DFT (PBEsol) predicts that zinc-blende CdS (F-43m, #216) ([110], [001] shear strain component = +4.5%) has a lowest zone-center optical phonon frequency (negative if imaginary) of 231.3 cm^-1. r²SCAN+D3(BJ)+SOC predicts that Mo4InB2P (P-6m2, #187) has an electronic DOS in a window of about ±0.2 eV centered on the Fermi energy of 0.447 states/eV per atom. rVV10 gives GeSbSe3 (R3m, #160) a volume of 26.0 Å3/atom. optB86b-vdW gives CsIrSe2 (P-3m1) a formation energy from the elements of -0.61 eV/atom.